Computed values

TASK run on monoclinic GaO8SbTa2 (space group P2, monoclinic) (remark: doubtful) finished: m_e* = 2.51 m₀
GGA-PBEsol run on rhombohedral CuLuOS (space group R-3m, rhombohedral) finished: m_e* = 0.29 m₀
SCAN+rVV10 run on monoclinic AgBaBiS2Se (space group Pm, monoclinic) finished: m_e* = 0.35 m₀
r²SCAN run on tetragonal Cu2O2ScTe2Y (space group P4mm, tetragonal) finished: m_e* = 1.11 m₀
r²SCAN run on orthorhombic AuK3O2Rb2Te (space group Pmm2, orthorhombic) (remark: doubtful) finished: m_e* = 1.00 m₀
GGA-PBEsol run on rhombohedral Pb8S3Se4Te (space group R3m, rhombohedral) (remark: doubtful: the gap is so narrow that the bands may be inverted) finished: m_e* = 0.11 m₀
HISS run on LiMn2GaO4 (space group I-42m) (remark: not the ground state) finished: m_e* = 0.37 m₀
rVV10 run on triclinic Hf2S7SeTe2 (space group P1, triclinic) (remark: doubtful) finished: m_e* = 0.19 m₀
HSE06+D3(BJ) run on monoclinic InSbSc2Te6 (space group Cm, monoclinic) finished: m_e* = 0.31 m₀
r²SCAN run on rhombohedral AlGa3O8Zn2 (space group R-3m, rhombohedral) finished: m_e* = 0.29 m₀
r²SCAN+rVV10 run on In3AlAs2SbP (space group Cm) finished: m_e* = 0.06 m₀
r²SCAN run on LiTaF6 (space group C2/m) (remark: doubtful) finished: m_e* = 7.39 m₀
r²SCAN+rVV10 run on rhombohedral Cd4HgSSe4 (space group R3m, rhombohedral) finished: m_e* = 0.06 m₀
r²SCAN run on tetragonal KNaS (space group P4/nmm, tetragonal) finished: m_e* = 0.34 m₀
HSEsol run on monoclinic lead metaantimonate (space group C2/m, monoclinic) finished: m_e* = 0.47 m₀
GGA-PBEsol run on tetragonal Au2Ba5O8 (space group I4/mmm, tetragonal) finished: m_e* = 0.54 m₀
WC run on Al5P4As (space group I-4m2) (remark: doubtful) finished: m_e* = 0.33 m₀
r²SCAN run on tetragonal As4CdMgSn2 (space group I-4, tetragonal) finished: m_e* = 0.05 m₀
TASK run on CdHgZn4Se2Te4 (space group C2) finished: m_e* = 0.13 m₀
r²SCAN run on Cs2N3Br (space group P4/mbm) finished: m_e* = 0.71 m₀
PBEsol+D3 run on tetragonal AsCa4OSb (space group I4mm, tetragonal) finished: m_e* = 0.21 m₀
GGA-PBEsol run on cubic AlF6Y (space group Fm-3m, cubic) finished: m_e* = 0.61 m₀
GGA-PBEsol run on monoclinic CaMg2Se6Sr3 (space group C2, monoclinic) (remark: doubtful) finished: m_e* = 0.39 m₀
LDA run on CdAl4Sb4Te (space group R3m) (remark: doubtful) finished: m_e* = 0.32 m₀
r²SCAN run on tetragonal strontium orthosilicate (space group I4/mmm, tetragonal) finished: m_e* = 0.55 m₀
LDA run on tetragonal CdIn2P4Si (space group I-42m, tetragonal) finished: m_e* = 0.11 m₀
GGA-PBEsol run on monoclinic IO2PbSb (space group P21/m, monoclinic) (remark: doubtful) finished: m_e* = 0.63 m₀
BLYP run on RbCsMgBr2Cl2 (space group I4mm) finished: m_e* = 0.39 m₀
mBEEF run on rhombohedral ordered GaP0.8Sb0.2 (space group R3m, rhombohedral) (remark: doubtful: the gap is so narrow that the bands may be inverted) finished: m_e* = 0.15 m₀
r²SCAN+rVV10 run on monoclinic SSb4Se4Te (space group P2/m, monoclinic) (remark: doubtful: the gap is so narrow that the bands may be inverted) finished: m_e* = 0.14 m₀
HISS run on orthorhombic MgPb2SSe2 (space group Cmc21, orthorhombic) finished: m_e* = 0.22 m₀
mBEEF run on rhombohedral Al2HfMgO6 (space group R3, rhombohedral) finished: m_e* = 1.08 m₀